First-principles data

[optB88-vdW//rev-vdW-DF2] elementary step *SiBrCl3 → *SiCl3 + *Br on the Si/Ti-terminated (131) facet of TiSi2 (C54 structure, a < b < c) (remark: the same calculation in rev-vdW-DF2 missed its lab check; no saddle was found on the path): Ea along the proposed path (from the adsorbed reactant) = 0.01 eV, barrier along the proposed path, relative to the gas-phase reactant = -1.02 eV
[DFT (r2SCAN)] amorphous In-Ga-Zn oxide (In:Ga:Zn = 3:1:1), O atom (neighbours Ga at 1.96 Å (which has 3 O), In at 2.15 Å (4 O), In at 2.23 Å (5 O), In at 2.35 Å (6 O); 2.56 Å from the defect) at an O vacancy holding one H (charge 0; as H on metal; the missing O was bonded to 3 In and 1 Ga; nearest metals Ga at 1.6 Å, In at 2.3 Å, In at 2.5 Å, In at 3.6 Å and Ga at 3.8 Å) (remark: a learned potential made the glass; it may ionize in a larger cell; this form is never the stable one in HSE06): s-like net spin within the atom's PAW radius = 0.013 electrons, p-orbital spin population in the atom's PAW sphere = 0.057 electrons
[r²SCAN ΔSCF on r²SCAN+rVV10 geometries] clean Cu(111), C atom (bonded to 3 H and C) of intact adsorbed BuOH, coverage = 1.14/nm2 (remark: not checked against measurements): initial-state part of the C 1s shift (relative to C bonded to 3 H and C in gaseous BuOH, after adding the adsorbate-free surface's work function) = 0.97 eV
[r²SCAN+rVV10] a free-standing (-101) film of 8 cation layers cut from monoclinic (P21/c) ZrO2, at -3% biaxial strain, bare (remark: not checked against measurements): ⟨M–O⟩ bond length of 2-coordinated surface O atoms = 2.02 Å, mean Bader charge qB of μ_2-O at the surface = -1.25 e, ⟨M–O⟩ bond length of 3-coordinated surface O atoms = 2.11 Å, mean Bader charge qB of μ_3-O at the surface = -1.32 e
[DFT (r2SCAN)] Ir self-diffusion along the Σ3 (112)[1-10] symmetric tilt grain boundary in fcc Ir (remark: this method missed its lab check): iridium vacancy migration barrier in the [1-10] direction = 1.65 eV, iridium vacancy migration barrier in the [11-1] direction = 1.24 eV, Em of the Ir self-interstitial along [1-10] = 0.97 eV, Em of the Ir self-interstitial along [11-1] = 0.97 eV
[DFT (r2SCAN)] amorphous Ga-Zn oxide (Ga:Zn = 1:2), Zn atom (bonded to 5 O; to 4 O without the defect; 2.51 Å from the defect) at an O vacancy holding two H (charge +2; as one H on metal and a hydroxyl; the missing O was bonded to 1 Ga and 3 Zn; nearest metals Ga at 1.9 Å, Zn at 1.9 Å, Zn at 2.1 Å, Zn at 2.8 Å and Zn at 3.3 Å) (remark: such values missed their lab check; a learned potential made the glass): ⁶⁷Zn quadrupolar coupling constant C_Q = 17.2 MHz, quadrupolar asymmetry parameter ηQ = 0.18
[hybrid DFT (HSE06)] ZnInGaO4 in R3m, substitutional Mg on the In site (MgIn), modeled as ordered, charge state q = +1: d(Mg–O) for the 2 closest O atoms = 2.01 Å, radial force constant kr between Mg and each of its 2 nearest O neighbours = 4.6 eV/Å², d(Mg–O) for the 3rd–4th nearest O atoms = 2.09 Å, Mg–O stretching force constant for the 3rd to 4th nearest O atoms = 2.8 eV/Å², separation between magnesium and its 5th closest neighboring oxygen atom = 2.19 Å, bond-stretching force constant k between Mg and its 5th closest O atom = 0.2 eV/Å²
[hybrid DFT (HSE06)] zincblende InP, substitutional Na on the In site (NaIn), most favourable atomic arrangement for each defect charge: thermodynamic transition level ε(-1/-2) relative to the valence band maximum at a hydrostatic volumetric strain of -1.5% = 0.515 eV, thermodynamic transition level ε(-1/-2) relative to the valence band maximum at a hydrostatic volumetric strain of +1.5% = 0.524 eV, (-1/-2) transition level above the valence band maximum under -2% biaxial (001) in-plane strain, for the lowest-energy orientation = 0.452 eV, (-1/-2) transition level above the valence band maximum under +2% biaxial (001) in-plane strain, for the lowest-energy orientation = 0.406 eV, Fermi level above EV at which the stable charge state changes between -1 and -2, for the lowest-energy defect orientation at -1% strain under uniaxial stress along [110] = 0.479 eV, Fermi level above EV at which the stable charge state changes between -1 and -2, for the lowest-energy defect orientation at +1% strain under uniaxial stress along [110] = 0.498 eV
[optB88-vdW//rev-vdW-DF2] NbAl3 (211) in I4/mmm, outer planes as cut: Nb/Al/Al/Al at depths of 0.0/0.4/0.8/1.3 Å, axes: 3.8 × 3.8 × 8.6 Å (remark: not checked against measurements): E_vac − EF = 3.9 eV
[rev-vdW-DF2] reaction Mo((CH3)3CN)2(N(CH3)2)2(g) + Si2H6(g) → MoSi2(s) + 2 CH3C(CH2)CH3(g) + 2 CH3NCH2(g) + 5 H2(g) + N2(g) (remark: this method missed its lab check, putting depositions too far uphill): reaction energy from total electronic energies = 2.04 eV, free energy of reaction, ΔGr, at 200 °C and a partial pressure of 1 bar for each gas = -3.90 eV, free energy of reaction, ΔGr, at 300 °C and a partial pressure of 1 bar for each gas = -4.96 eV, free energy of reaction, ΔGr, at 400 °C and a partial pressure of 1 bar for each gas = -6.02 eV
[transition-state theory on optB88-vdW//r²SCAN+rVV10] bare W(110), Mo(CO)6 adsorbed on a full inhibitor layer of 3-hexyne (bound by hexyne → C6H9* + ½ H2; 3.4 per nm²), 1.48 nm² cell (remark: not checked against measurements; with estimated vibrations): activation energy for molecular desorption from the Arrhenius equation at 250 °C = 0.43 eV, log10 of the first-order rate constant for molecular desorption in s⁻¹ at 150 °C = 11.3, log10 of the first-order rate constant for molecular desorption in s⁻¹ at 250 °C = 12.3, log10 of the first-order rate constant for molecular desorption in s⁻¹ at 350 °C = 12.9
[harmonic transition-state theory on optB88-vdW//rev-vdW-DF2] reaction Al(CH3CH(CH2)CH3)(Cp)* → Al(CH3CH(CH2)CH3)* + (Cp)* on Al-terminated RuAl(100) (remark: the same calculation in rev-vdW-DF2 missed its lab check on barriers): log10 k_fwd (s⁻¹) at 200 °C = 7.5, log10 k_fwd (s⁻¹) at 300 °C = 8.6, log10 k_fwd (s⁻¹) at 400 °C = 9.5, log₁₀(k_−1/s⁻¹), reverse step, per site with θ = 1 for each reacting adsorbate, T = 300 °C = 10.2